Formula, Space group, System, Method, Volume [Å³ per atom]
Mg5CdO6, "Cmmm, orthorhombic", at 5 GPa, DFT-r2SCAN, 9.8